Q: What does GGA-PBEsol give for monoclinic Bi1 Na1 O2 [No. 12] (remark: doubtful: it includes the strain energy of another functional's geometry)?
A: The total energy with respect to the P4mm structure is -52.25 meV atom⁻¹.

Task: estimate the GGA-PBE result for CuInO2 [Pna21].
Answer: total energy with respect to the P4mm structure -221.1 meV atom⁻¹

Task: estimate the revPBE result for orthorhombic O3 Sr1 Ti1 [No. 38] (remark: doubtful: it includes the strain energy of another functional's geometry).
Answer: total energy with respect to the P4mm structure -0.61 meV atom⁻¹

Q: What does GGA-PBE give for monoclinic Ag1 Bi1 O2 [No. 12] (remark: doubtful: it includes the strain energy of another functional's geometry)?
A: The total energy with respect to the P4mm structure is -215.4 meV atom⁻¹.